Simulation summary

When monoclinic MgAgF₄ (magnesium silver fluoride) in P2₁/c is calculated with HSE12, the D(E) averaged from about 0.4 eV below to about 0.4 eV above EF is 0.208 states/eV per atom. We ran hybrid DFT (HSE06) on the (100) surface of BaMg2As2 in I4/mmm (8.6 Å film) and found that its ionisation energy is 4.24 eV. We ran r2SCAN+D3(BJ) on Se substituting for Te (site 1 of 3) in Mo4S5Te3 in Pm (1 in 6) and found that its a is 5.665 Å, its lattice parameter b is 3.287 Å, its c lattice constant is 13.28 Å, its average bond length at the dopant site (3 nearest neighbors) is 2.525 Å and its per-atom volume change ΔV/V0 is -1.550 %. When an Al-for-In substitution in tetragonal Ba-Ag-In compound BaAg₃In₄ in P4/mmm (12.5% Al doping) is calculated with DFT (r2SCAN), the a is 4.717 Å, the c lattice constant is 9.094 Å, the average bond length at the dopant site (4 nearest neighbors) is 2.720 Å and the per-atom volume change ΔV/V0 is -1.761 %.